Computed values

Compound	Symmetry	System	Method	Remark	Result
diamond cubic Si	Fd3̄m, no. 227	Au-Cr pair (Au(Si)–Crᵢ), total magnetic moment 2 μB for q = +1 and 3 μB for q = 0	DFT-r2SCAN	may be a broken-symmetry spin state; such energies were too low in their lab check	vertical PL energy, conduction band electron captured by the defect at q = +1 0.59 eV; vertical defect-to-conduction-band transition energy, initial charge 0 0.72 eV; vertical optical emission energy, defect to valence band, charge 0 before capture 0.06 eV; E_abs for hole photoemission to the valence band from q = +1 (vertical) 0.18 eV
C-type Y₂O₃	-	Y vacancy (V(Y)), Y site surrounded by 6 O atoms averaging 2.28 Å away, m_tot(q = -1) = 0 μB, m_tot(q = -2) = 1 μB, q = -1 not in its ground-state configuration	DFT-r2SCAN	one charge is never the lowest (negative U); a lower electronic state was found; such energies were too low in their lab check	vertical PL energy, conduction band electron captured by the defect at q = -1 4.00 eV